Simulation summary

Ag2In (I4/mmm) was studied in r²SCAN, where its ρλ along the worst axis equals 11.5 ×10⁻¹⁶ Ω m².
Fe2Ni (#164) was studied in r²SCAN, where its density of states at the Fermi level equals 0.96 per eV per atom.